Simulation summary

[r2SCAN] V7Sn(100) surface (I4/mmm, #139), thickness t = 4.3 Å: density of states within about 0.2 eV of the Fermi level = 1.051 states/eV per atom
[PBEsol] Mo3RuFe8 (P3m1), neutral Mo vacancy (next to 12 Fe and 4 Mo), 36-atom cell, from the pure elements: formation energy = 3.81 eV
[vdW-DF-C09] TaCoRu (Imma) (remark: doubtful: it includes the strain energy of another functional's geometry): energy of mixing from TaCo2 and TaRu2 in the Fd-3m structure = -7.542 meV/atom
[MS1] La2AlSi (Amm2, #38), neutral native Al interstitial, supercell size: 48 atoms: density of states within about 0.4 eV of the Fermi level = 0.745 states/eV per atom
[r2SCAN] Sr2Pt4Zn3In (P-4m2, #115), substitutional Ga impurity at the In site, sublattice concentration 1/4: lattice constant a = 4.302 Å, lattice constant c = 10.82 Å, mean distance from the doped site to its 4 nearest neighbours = 2.517 Å, change in volume per atom = -0.964 %
[AM05] A15 trichromium silicide, substitutional Ir impurity at the Cr site, sublattice concentration 1/24: density of states within about 0.4 eV of the Fermi level = 0.762 states/eV per atom
[r2SCAN] ordered Mg0.25Hg0.25Cd0.5S (Cm, #8): volume = 24.9 Å³/atom
[r2SCAN] B4P3As (P3m1, #156): formation energy = -0.37 eV/atom
[HSE06] W4Rh5Zn(101) surface (P4/mmm, #123), thickness t = 10.9 Å: calculated band gap = 0.00 eV
[PBEsol] Ca5Ag3 (Fmmm, #69), neutral native Ag interstitial, 32-atom cell, Ag-rich growth conditions: formation energy = 0.50 eV
[r2SCAN+rVV10] Hg6Zn3TeS5Se3 (P1), close pair: calculated widest gap near the Fermi level = 0.206 eV, calculated gap between filled and empty levels = 0.206 eV
[PBEsol] RbK2Br3 (P-3m1, #164): hole mass (harmonic mean over directions) = 1.283 m_e